Computed values

* Pt2Mo-type VNi<sub>2</sub> (Immm), (001) surface, 14.8 Å film: MACE-MPA-0 (machine-learned potential) specific surface energy 2.63 J m-2
* Al2 Co1 Rh1 (P4/mmm), (110) surface, 6.2 Å film: SevenNet-l3i5 (machine-learned potential) specific surface energy 1.77 J m-2
* NiCuAl (Imm2), (100) surface, 4.1 Å film: PBE specific surface energy 1.89 J m-2
* Mg1 O2 Zn1 (P3m1), (11-20) surface, 6.5 Å film: rigid-ion Morse (force field) specific surface energy 1.27 J m-2